Computed values

Q: What does r²SCAN with HSE06 band edges give for a missing chlorine atom in ErMoO₄Cl (space group C2/m) (remark: further charges may be stable; 4f levels left out)?
A: The (+1/0) level relative to the valence band maximum is 2.45 eV and the (+1/0) level's depth below the conduction band minimum is 1.30 eV.

Task: estimate the r²SCAN+rVV10 with HSE06 band edges result for N on S's site in ZrS2 (space group P63mc) (site 2a at 0 0 0.12) (remark: further charges may be stable).
Answer: (+1/−1) level relative to the valence band maximum 0.04 eV and (+1/−1) level's depth below the conduction band minimum 1.74 eV

Q: What does r²SCAN+rVV10 with HSE06 band edges give for a missing selenium atom in Rb₄Th₂(P₂Se₆)₃ (space group P-1) (2i, frac. coords. 0.27 0.03 0.98, growth conditions minimizing the defect's E_form) (remark: further charges may be stable; From another starting structure this defect rearranged the whole cell, so a lower form exists, its energies are upper limits, and its levels may be wrong)?
A: The energy of defect formation with the Fermi level at the gap centre is 0.35 eV.

Task: estimate the r²SCAN+rVV10 result for a random alloy of Pb0.25Mn0.75Se (space group Fm-3m).
Answer: volume per atom 22.1 Å^3/atom

Task: estimate the HSE06 result for the oxygen self-interstitial neighboring germanium substituting for yttrium in cubic Y₂O₃.
Answer: metastable (+1/0) level relative to the valence band maximum 2.49 eV, metastable (+1/0) level's depth below the conduction band minimum 3.16 eV, metastable (−2/−3) level relative to the valence band maximum 3.66 eV and metastable (−2/−3) level's depth below the conduction band minimum 2.00 eV

Task: estimate the r2SCAN result for the (10-10) surface of ScAl3C3 (space group P63/mmc) (ending in Al2C (out of Al3C3) over AlC2 (out of Al3C3) and 2 Sc).
Answer: direction-averaged surface stress (tensile positive) 2.1 N/m

Task: estimate the r²SCAN with HSE06 band edges result for Mg vacancy in Mg6SnO8 (space group Fm-3m) (in the growth that favours it most) (remark: The perfect crystal gains by a distortion that a defect or a carrier set off in another calculation, so it is probably unstable at 0 K, and these numbers are for the undistorted form).
Answer: energy of defect formation with the Fermi level at the gap centre 1.25 eV

Task: estimate the r2SCAN result for the (001) facet of Ba₂SrIrO₆ (space group C2/m) (terminated by half a plane of Sr, with O beneath).
Answer: vertical relaxation of surface strontium (negative towards the centre of the slab) -0.09 angstrom

Q: What does r²SCAN with HSE06 band edges give for nickel substituting for aluminum in SrAl₂GeO₆ (space group C2/c)?
A: The zero-phonon line (ZPL) for hole capture at q = -1 is 3.02 eV, the E_rel (h⁺ capture at q = -1) is 1.15 eV, the mean phonon energy E_ph for capture of a hole by the -1 charge state is 68 meV, the lower bound to the Huang-Rhys S factor for hole capture at a centre in charge state -1 is 16.7, the classical nonradiative hole-trapping barrier (defect charge -1 before capture) is 0.77 eV and the free-to-bound emission peak (radiative hole capture, initial q = -1) is 1.88 eV.

Q: What does r²SCAN with HSE06 band edges give for indium substituting for niobium in B-Nb₂O₅ (space group C2/c) (remark: further charges may be stable)?
A: The 0–0 transition energy for electron capture starting from charge state -1 is 2.95 eV, the relaxation energy E_rel (electron capture, initial charge -1) is 1.34 eV, the ⟨ħω⟩ (e⁻ capture, initial q = -1) is 54 meV, the lower bound on the Huang–Rhys factor S for electron capture in charge state -1 is 24.9, the classical barrier for nonradiative electron capture in the -1 charge state is 0.49 eV and the peak emission energy E_em for electron capture at charge -1 (if radiative) is 1.62 eV.

Task: estimate the HSE06 result for a missing arsenic atom neighboring silicon substituting for aluminum in zinc blende AlAs (remark: Si_Al–v_As can rearrange into a lower defect).
Answer: metastable (+2/+1) level relative to the valence band maximum 0.98 eV, metastable (+2/+1) level's depth below the conduction band minimum 1.11 eV, metastable (+1/0) level relative to the valence band maximum 0.84 eV and metastable (+1/0) level's depth below the conduction band minimum 1.25 eV

Task: estimate the r²SCAN with HSE06 band edges result for manganese substituting for tin in La₂SnS₅ (space group Pbam) (remark: further charges may be stable).
Answer: unpaired electron count at charge 0 3 and unpaired electron count at charge -1 4

Q: What does r²SCAN+rVV10 give for the (110) facet of ordered Mg₀.₇₅Cd₀.₂₅Se (space group P-43m) (Mg₂Se₂-terminated, with MgCdSe₂ beneath, from the bulk band edges)?
A: The E_vac − E_CBM is 3.80 eV.

Task: estimate the HSE06 result for the (001) facet of RbCuCl₃ (space group C2/c) (Rb-terminated, with Cl beneath, from the bulk band edges).
Answer: E_vac − E_CBM 4.26 eV

Task: estimate the r²SCAN+rVV10 result for K2AgSbCl8 (space group P-1).
Answer: volume per atom 27.5 Å^3/atom

Task: estimate the r²SCAN with HSE06 band edges result for samarium substituting for strontium in SrSnO₃ (space group Imma) (remark: further charges may be stable; The perfect crystal gains by a distortion that a defect or a carrier set off in another calculation, so it is probably unstable at 0 K, and these numbers are for the undistorted form; 4f levels left out).
Answer: (+1/0) level relative to the valence band maximum 3.45 eV and (+1/0) level's depth below the conduction band minimum 0.02 eV

Task: estimate the r²SCAN with HSE06 band edges result for silicon substituting for boron in AgBO₂ (space group Cc).
Answer: 0–0 transition energy for electron capture starting from charge state 0 1.58 eV, relaxation energy E_rel (electron capture, initial charge 0) 1.02 eV, ⟨ħω⟩ (e⁻ capture, initial q = 0) 48 meV and classical barrier for nonradiative electron capture in the 0 charge state 0.08 eV

Task: estimate the HSE06 result for nitrogen substituting for sulfur in Sr₂YAg₅S₆ (space group C2/m) (crystallographic site 4i, (x, y, z) = (0.13, 0, 0.45)) (remark: further charges may be stable).
Answer: (+1/−1) level relative to the valence band maximum 0.29 eV and (+1/−1) level's depth below the conduction band minimum 2.00 eV

Task: estimate the r2SCAN result for the (20-1) facet of ordered CuAlSe₀.₅S₁.₅ (space group C2) (Cu-terminated, with S beneath, from the bulk band edges).
Answer: ionisation energy 5.36 eV

Q: What does r²SCAN with HSE06 band edges give for lithium substituting for magnesium in sodalite-type Mg₄P₆N₁₂S (at the defect's most favorable μ limit) (remark: further charges may be stable)?
A: The energy of defect formation with the Fermi level at the gap centre is 0.20 eV.

Task: estimate the r²SCAN+rVV10 with HSE06 band edges result for I on Te's site in HgBeTe2 (space group I-42d) (in the growth that favours it most).
Answer: formation energy (charge +1, Fermi level at VBM) 0.23 eV and formation energy (charge -1, Fermi level at VBM) 3.68 eV

Task: estimate the r²SCAN+rVV10 result for Ba₄Te₃ (space group R-3m).
Answer: exfoliation energy 48.0 meV/Å^2, E_exf per atom 143 meV/atom, Fermi-level DOS of the isolated layer 0.65 per eV per atom, monolayer work function 3.16 eV and monolayer thickness excluding van der Waals radii 12.32 angstrom

Task: estimate the r2SCAN result for the (001) facet of ScCo₂CP (space group Cmcm) (terminated by half a plane of ScP, with Co beneath).
Answer: specific surface energy 2.24 J m-2

Task: estimate the r²SCAN with HSE06 band edges result for a missing oxygen atom in ordered Hf₀.₅Ti₀.₅O₂ (space group P-1) (crystallographic site 2i, (x, y, z) = (0.29, 0.04, 0.38)) (remark: further charges may be stable).
Answer: zero-phonon line (ZPL) for hole capture at q = +1 3.43 eV, E_rel (h⁺ capture at q = +1) 1.03 eV, mean phonon energy E_ph for capture of a hole by the +1 charge state 60 meV, lower bound to the Huang-Rhys S factor for hole capture at a centre in charge state +1 17.3, classical nonradiative hole-trapping barrier (defect charge +1 before capture) 1.39 eV and free-to-bound emission peak (radiative hole capture, initial q = +1) 2.40 eV